Simulation summary

Hf3ZrCN2 (space group R3m) by DFT (PBEsol) (remark: doubtful: the cell's symmetry or starting geometry may have kept it from a lower structure) => density of states N(E) averaged over approximately EF ± 0.2 eV 0.552 states/eV per atom
VPd6In (space group P4/mmm) by WC => density of states N(E) averaged over approximately EF ± 0.2 eV 0.595 states/eV per atom, spin polarisation in the vicinity of the Fermi level 45.01 %, largest single-site spin moment (m_max) 0.659 μ_B
Ti5Al2C3 (space group R-3m), +2% biaxial strain in the (11-20) plane by DFT-LDA => density of states N(E) averaged over approximately EF ± 0.2 eV 0.358 states/eV per atom
MnNbGaC (space group P-6m2) by r2SCAN meta-GGA => density of states N(E) averaged over approximately EF ± 0.2 eV 0.235 states/eV per atom, spin polarisation in the vicinity of the Fermi level -33.06 %, G_VRH 103.2 GPa, VRH Young's modulus 250.7 GPa, elastic stiffness constant C11 274.2 GPa, elastic stiffness constant C12 69.69 GPa